We ran r²SCAN on an In atom (bonded to 6 O at 2.16 to 2.21 Å) in amorphous indium zinc oxide with an atomic In:Zn ratio of 1:1 (defect-free, quenched sample 6) (remark: such values missed their lab check, which had only other elements; a learned potential made the glass) and found that its indium-115 quadrupolar coupling C_Q is 175 MHz and its asymmetry parameter of the nuclear quadrupole interaction is 0.23.
When an In atom (bonded to 5 O; to 6 O without the defect; 2.43 Å from the defect) at an O vacancy (charge +2; the missing O was bonded to 2 In and 2 Zn; nearest metals Zn at 2.1 Å, Zn at 2.3 Å, In at 2.4 Å, In at 2.4 Å and Zn at 2.8 Å) in amorphous indium zinc oxide with an atomic In:Zn ratio of 1:2 is calculated with LAK on r²SCAN geometries (remark: such values missed their lab check, which had only other elements; a learned potential made the glass; includes a lasting rearrangement of the glass), the indium-115 quadrupolar coupling C_Q is 181 MHz.
We ran HSE06 on r²SCAN geometries on an In atom (bonded to 6 O at 2.05 to 2.28 Å) in amorphous indium gallium oxide with an atomic In:Ga ratio of 1:2 (defect-free, quenched sample 7) (remark: such values missed their lab check, which had only other elements; a learned potential made the glass) and found that its indium-115 quadrupolar coupling C_Q is -229 MHz.
When an In atom (neighbours O at 2.05, 2.15, 2.35 and 2.47 Å; H at 1.69 Å; nearest metal Ga at 3.12 Å; 1.69 Å from the defect) at an O vacancy holding one H (charge -1; as H on metal; the missing O was bonded to 2 In and 2 Ga; nearest metals Ga at 1.6 Å, Ga at 1.7 Å, In at 2.5 Å, In at 2.9 Å and In at 3.5 Å) in a-In–Ga–Zn–O with cation ratio In:Ga:Zn = 3:2:1 is calculated with r²SCAN (remark: such values missed their lab check, which had only other elements; a learned potential made the glass; metals trap two of the electrons, and in HSE06 such forms are almost never as stable as charge +1; includes a lasting rearrangement of the glass), the indium-115 quadrupolar coupling C_Q is -463 MHz and the asymmetry parameter of the nuclear quadrupole interaction is 0.81.
We ran r²SCAN on an In atom (bonded to 6 O at 2.11 to 2.59 Å) in amorphous In2O3 (defect-free, quenched sample 5) (remark: such values missed their lab check, which had only other elements; a learned potential made the glass) and found that its indium-115 quadrupolar coupling C_Q is -209 MHz and its asymmetry parameter of the nuclear quadrupole interaction is 0.19.
When an In atom (bonded to 5 O; 3.65 Å from the defect) at an O vacancy holding one H (charge +1; as H on metal; the missing O was bonded to 4 Zn; nearest metals Zn at 1.9 Å, Zn at 2.0 Å, Zn at 2.1 Å, Zn at 2.7 Å and Zn at 3.4 Å) in amorphous In-Zn oxide (In:Zn = 1:3) is calculated with HSE06 on r²SCAN geometries (remark: such values missed their lab check, which had only other elements; a learned potential made the glass), the indium-115 quadrupolar coupling C_Q is -139 MHz.
We ran LAK on r²SCAN geometries on an In atom (bonded to 4 O and 1 H; to 5 O without the defect; 2.04 Å from the defect) at an O vacancy holding two H (charge 0; as two H on metals; the missing O was bonded to 4 In; nearest metals In at 2.1 Å, In at 2.2 Å, In at 2.3 Å, In at 2.4 Å and Ga at 3.2 Å) in a-In–Ga–Zn–O with cation ratio In:Ga:Zn = 4:1:1 (remark: such values missed their lab check, which had only other elements; a learned potential made the glass; the sign means little, as η is near 1) and found that its indium-115 quadrupolar coupling C_Q is 133 MHz.
When an In atom (bonded to 6 O; 2.69 Å from the defect) at interstitial H (charge +1; as a hydroxyl; nearest metals Zn at 2.5 Å, In at 2.7 Å, In at 2.8 Å, In at 2.8 Å and In at 3.4 Å) in a-In–Ga–Zn–O with cation ratio In:Ga:Zn = 10:1:1 is calculated with LAK on r²SCAN geometries (remark: such values missed their lab check, which had only other elements; a learned potential made the glass), the indium-115 quadrupolar coupling C_Q is -354 MHz.
When an In atom (bonded to 5 O; 3.89 Å from the defect) at an O vacancy (charge +2; the missing O was bonded to 2 In and 1 Ga; nearest metals Ga at 2.3 Å, In at 2.5 Å, In at 2.5 Å, Ga at 2.6 Å and In at 2.9 Å) in amorphous indium gallium oxide with an atomic In:Ga ratio of 3:1 is calculated with HSE06 on r²SCAN geometries (remark: such values missed their lab check, which had only other elements; a learned potential made the glass), the indium-115 quadrupolar coupling C_Q is -65 MHz.
We ran r²SCAN on an In atom (with a share of the trapped electrons; neighbours O at 2.16, 2.18, 2.18 and 2.21 Å; nearest metal In at 2.83 Å; 2.98 Å from the defect) at interstitial H (charge -1; as a hydroxyl; nearest metals In at 2.8 Å, In at 2.9 Å, Ga at 2.9 Å, In at 3.0 Å and In at 3.1 Å) in amorphous In-Ga oxide (In:Ga = 2:1) (remark: such values missed their lab check, which had only other elements; a learned potential made the glass; metals trap two of the electrons, and in HSE06 such forms are almost never as stable as charge +1; includes a lasting rearrangement of the glass) and found that its indium-115 quadrupolar coupling C_Q is 229 MHz and its asymmetry parameter of the nuclear quadrupole interaction is 0.66.
We ran HSE06 on r²SCAN geometries on an In atom (bonded to 5 O; 2.69 Å from the defect) at interstitial H (charge -1; as a hydroxyl; nearest metals Zn at 2.3 Å, Zn at 2.6 Å, In at 2.7 Å, In at 2.7 Å and In at 3.0 Å) in amorphous indium zinc oxide with an atomic In:Zn ratio of 5:1 (remark: such values missed their lab check, which had only other elements; a learned potential made the glass; it may ionize in a larger cell; metals trap two of the electrons, and in HSE06 such forms are almost never as stable as charge +1; includes a lasting rearrangement of the glass) and found that its indium-115 quadrupolar coupling C_Q is 278 MHz.
We ran r²SCAN on an In atom (bonded to 5 O; to 6 O without the defect; 2.38 Å from the defect) at an O vacancy (charge +2; the missing O was bonded to 2 In and 2 Zn; nearest metals Zn at 2.1 Å, In at 2.4 Å, Zn at 2.5 Å, In at 2.7 Å and In at 3.2 Å) in amorphous indium zinc oxide with an atomic In:Zn ratio of 2:1 (remark: such values missed their lab check, which had only other elements; a learned potential made the glass) and found that its indium-115 quadrupolar coupling C_Q is -291 MHz and its asymmetry parameter of the nuclear quadrupole interaction is 0.71.
When an In atom (bonded to 6 O; to 5 O without the defect; 2.68 Å from the defect) at interstitial H (charge +1; as a hydroxyl; nearest metals Ga at 2.5 Å, Ga at 2.5 Å, Zn at 2.6 Å, In at 2.7 Å and In at 2.7 Å) in a-In–Ga–Zn–O with cation ratio In:Ga:Zn = 2:1:2 is calculated with HSE06 on r²SCAN geometries (remark: such values missed their lab check, which had only other elements; a learned potential made the glass; includes a lasting rearrangement of the glass), the indium-115 quadrupolar coupling C_Q is 188 MHz.
When an In atom (with a share of the trapped electrons; neighbours O at 2.09, 2.22, 2.30 and 2.34 Å; nearest metal In at 2.80 Å; 4.23 Å from the defect) at interstitial H (charge -1; as a hydroxyl; nearest metals In at 2.5 Å, In at 2.5 Å, In at 2.6 Å, In at 2.8 Å and Ga at 3.0 Å) in amorphous indium gallium oxide with an atomic In:Ga ratio of 1:1 is calculated with HSE06 on r²SCAN geometries (remark: such values missed their lab check, which had only other elements; a learned potential made the glass; metals trap two of the electrons, and in HSE06 such forms are almost never as stable as charge +1; includes a lasting rearrangement of the glass), the indium-115 quadrupolar coupling C_Q is -244 MHz and the asymmetry parameter of the nuclear quadrupole interaction is 0.61.
We ran r²SCAN on an In atom (bonded to 5 O at 2.08 to 2.27 Å) in amorphous In-Ga-Zn oxide (In:Ga:Zn = 3:1:1) (defect-free, quenched sample 5) (remark: such values missed their lab check, which had only other elements; a learned potential made the glass) and found that its indium-115 quadrupolar coupling C_Q is -191 MHz and its asymmetry parameter of the nuclear quadrupole interaction is 0.68.
When an In atom (bonded to 6 O; 3.23 Å from the defect) at interstitial H (charge +1; as a hydroxyl; nearest metals In at 2.5 Å, In at 2.6 Å, Ga at 2.9 Å, In at 3.2 Å and In at 3.5 Å) in reduced-density amorphous InGaZnO<sub>4</sub> (ρ = 5.53 g cm⁻³) is calculated with LAK on r²SCAN geometries (remark: such values missed their lab check, which had only other elements; a learned potential made the glass), the indium-115 quadrupolar coupling C_Q is 200 MHz.